Computed values

## gaseous CoF(iPr-amd), name: (N,N'-diisopropylacetamidinato)fluorocobalt
ωB97M-V without VV10//ωB97X-D3(BJ) results
remark: not checked against measurements
α_iso (static, electronic): 20.9 Å^3